r2SCAN+rVV10 gives the reaction Sn-O-H* + LaCp3 → Sn-O-La(C5H5)2* + CpH (next cycle's ligand exchange; following O-H* + SnCl4 → O-SnCl3* + HCl and then O-SnCl3* + H2O → O-SnCl2(OH)* + HCl and then O-SnCl2(OH)* + H2O → O-SnCl(OH)2* + HCl and then O-SnCl(OH)2* + H2O → O-Sn(OH)3* + HCl; the grafted Sn is bonded to one O and one OH of the surface) on α-cristobalite SiO2(101) with a single-silanol density of 4.9 nm⁻² (A_cell = 1.63 nm²) (remark: the starting surface has a lower form) a highest occupied level of the slab (before the step, relative to vacuum) of -7.86 eV, a lowest unoccupied level of the slab (before the step, relative to vacuum) of -2.91 eV and a change in the cell's outward dipole (at the transition state, from the surface before the step) of 0.07 e Å.